* ilmenite-type ZnTiO₃: r2SCAN vibrational free energy at 50 K 67 meV/atom, vibrational free energy at 100 K 66 meV/atom, vibrational free energy at 200 K 58 meV/atom, vibrational free energy at 298 K 43 meV/atom, vibrational free energy at 600 K -40 meV/atom, vibrational free energy at 1000 K -205 meV/atom
* TiNiSi-type LaPtSn: r2SCAN vibrational free energy at 50 K 17 meV/atom, vibrational free energy at 100 K 10 meV/atom, vibrational free energy at 200 K -20 meV/atom, vibrational free energy at 298 K -62 meV/atom, vibrational free energy at 600 K -235 meV/atom, vibrational free energy at 1000 K -524 meV/atom
* Na₂Mg₂P₃O₉N (space group P2₁3): r2SCAN vibrational free energy at 50 K 90 meV/atom, vibrational free energy at 100 K 89 meV/atom, vibrational free energy at 200 K 82 meV/atom, vibrational free energy at 298 K 69 meV/atom, vibrational free energy at 600 K -4 meV/atom, vibrational free energy at 1000 K -152 meV/atom
* Ca3MgMnO6 (space group R-3c): r2SCAN+U vibrational free energy at 50 K 65 meV/atom, vibrational free energy at 100 K 64 meV/atom, vibrational free energy at 200 K 57 meV/atom, vibrational free energy at 298 K 42 meV/atom, vibrational free energy at 600 K -39 meV/atom, vibrational free energy at 1000 K -202 meV/atom